Calculated properties

compound & symmetry & method & hole effective mass (harmonic mean over directions) [mₑ] \\
\hline
BeZnTe2 & P3m1, No. 156 & PBEsol+D3(BJ) & 0.298 \\